[rev-vdW-DF2] CCHCHCHCHC(ads) → CCHCHCHCC(ads) + H(ads) on the Ir(100) surface (remark: not checked against measurements): reaction energy E_rxn, non-interacting separate adsorbates = -0.34 eV
[r2SCAN+rVV10//rev-vdW-DF2] elementary step Rh(CH2CHCH2)2* + H* → Rh(CH2CHCH2)* + CH3CHCH2* on Rh(100) (remark: this method puts whole depositions too far uphill): reaction energy E_rxn, non-interacting separate adsorbates = 0.51 eV
[r2SCAN+rVV10//rev-vdW-DF2] reaction Cu(iPr-amd)* → Cu* + iPr-amd* on Al/Cu-terminated θ-CuAl2(101), iPr-amd: N,N'-diisopropylacetamidinate (remark: this method puts whole depositions too far uphill): reaction energy E_rxn, non-interacting separate adsorbates = 0.11 eV